First-principles data

compound  symmetry  system  functional  result
orthorhombic Ni₃O₄ (201) surface  Cmmm  -  r2SCAN+U  γ_surf 1.25 J/m2
hexagonal WO₂  P6₃/mmc  start: r²SCAN  GW (G₀W₀@r2SCAN)  theoretical electronic band gap 1.79 eV
trigonal Dy₂PCl₂  P3̄m1  -  DFT (r2SCAN)  B0 25 GPa
triclinic Cd₂ZnGaSi₂As₅S  P1  -  HSEsol  theoretical electronic band gap 1.56 eV
monoclinic BaLaInSe₄  P2₁  -  hybrid DFT (HSE06)  theoretical electronic band gap 2.31 eV
orthorhombic ScSbO₄  Cmmm  temperature: 300  Boltzmann equation in r2SCAN  isotropic average of the lattice thermal conductivity tensor at 300 K (Boltzmann transport, r2SCAN meta-GGA) 33.52 W/(m K); lowest directional κL at 300 K (r2SCAN, phonon BTE) 19.74 W/(m K); highest-to-lowest directional ratio of lattice thermal conductivity κl at 300 K obtained by solving the BTE with r2SCAN force constants 2.59; mean relative phonon linewidth at 300 K (BTE, r2SCAN) 0.94 %; wave-like tunneling fraction of the lattice thermal conductivity at 300 K from the Boltzmann transport equation with r2SCAN 0.82 %
monoclinic Lu₂ZrS₅  C2/m  temperature: 300  Boltzmann equation in PET-MAD, on a structure that the potential relaxed and DFT didn't  orientationally averaged κph at T = 300 K from the BTE with MLIP force constants 5.35 W/(m K); MLIP-BTE lattice thermal conductivity κL in the best-conducting direction at 300 K 7.96 W/(m K); phonon thermal conductivity κph in the direction where it is lowest, from the Boltzmann equation with an ML potential at 300 K 2.50 W/(m K); κL,max/κL,min at 300 K (MLIP, BTE) 3.19; directionally averaged lattice thermal conductivity κL of the isotopically pure crystal at 300 K from the phonon BTE with an ML potential 5.38 W/(m K); MLIP-BTE average phonon linewidth normalized by frequency at 300 K 2.50 %
rhombohedral Na₂TaWO₆  R3̄  -  DFT (r2SCAN)  B0 147 GPa
CsGd2AgS4  Cmcm  -  Boltzmann equation in r2SCAN+rVV10  wave-like tunneling fraction of the lattice thermal conductivity at 300 K from the Boltzmann transport equation with r2SCAN 5.56 %; mean relative phonon linewidth at 300 K (BTE, r2SCAN) 2.43 %
CuPN2  I-4m2  -  hybrid DFT (HSE06)  theoretical electronic band gap 2.26 eV
hexagonal TiFeB  P6̄2m  -  DFT (r2SCAN)  E_f -0.59 eV/atom
monoclinic Ta₄O  C2/m  -  DFT-PBEsol  density 16.14 g/cm³; energy relative to competing phases 71 meV atom⁻¹; DOS at the Fermi level 0.50 per eV per atom
Hg3W4Mo2Se12  C2/m  temperature: 600, bands: hse06, carriers: electrons, doping: 19  r2SCAN's bands fitted to HSE06's (with spin-orbit coupling)  HSE06+SOC band gap of the bands used 0.88 eV
rhombohedral Ti₂Nb₂C₃Cl₂  R3m  -  isotropic Eliashberg theory in r2SCAN  Tc (isotropic Migdal–Eliashberg) 1.0 K
Mg3Si(BO3)2(CO3)2  R-3  -  r2SCAN+rVV10  density 3.26 g/cm³; energy relative to competing phases 25 meV atom⁻¹; cohesive energy per atom 6.17 eV/atom
monoclinic Zr₄TaN₇  C2/m  -  hybrid DFT (HSE06)  theoretical electronic band gap 0.58 eV
orthorhombic Zn₂BeO₃  Imm2  -  r2SCAN with independent particles and HSE06's gap, at long wavelengths  IPA birefringence Δn(0) in the static limit 0.027; index of refraction n(λ → ∞) at the independent-particle level 1.86
tetragonal Pd₅Au₂O₈ (110) surface  P4₁2₁2  -  DFT-PBEsol  γ_surf 1.24 J/m2
monoclinic Pd₃SnO₈  P2₁/c  temperature: 300  Boltzmann equation in PET-MAD, on a structure that the potential relaxed and DFT didn't  ratio of coherences' conductivity κC to total lattice thermal conductivity at 300 K (Boltzmann equation, machine-learned force field) 2.59 %; MLIP-BTE ratio of four-phonon to total scattering for heat-conducting modes at T = 300 K 4.3 %; MFP below which phonons contribute 50% of κ_lat at 300 K (ML potential, BTE) 66.8 nm; κ_lat (a axis, 300 K, MLIP-BTE) 16.23 W/(m K); BTE-calculated LTC along the b axis at 300 K using a machine-learning force field (MLFF) 17.23 W/(m K); κL along c at 300 K (MLIP-BTE) 17.69 W/(m K)
ZnAl3GeN5  P21  -  DFT (r2SCAN)  B0 202 GPa
cubic Hf₄Ni₃CuSn₄  P4̄3m  -  DFT (r2SCAN)  magnetization M 0.00 μB per atom
orthorhombic Zn₂Ni₂PdPtO₈  P222₁  -  r2SCAN+U  theoretical Eg^dir 1.38 eV; theoretical band gap with SOC 1.24 eV
TbAu3In2  P63/mmc  -  DFT-PBEsol  B0 104 GPa
orthorhombic ZnIn₂As₂Br₂  Pmn2₁  -  DFT (r2SCAN)  electron effective mass in the lightest direction 0.09 m0; largest principal value of the conduction-band effective mass tensor 0.42 m0; electron density-of-states effective mass 0.17 m0; energy separation to the next conduction band at the CBM 1.33 eV; smallest splitting between the lowest and next conduction bands near the conduction band minimum 1.20 eV; magnitude of the exchange splitting of the conduction band edge 0.00 eV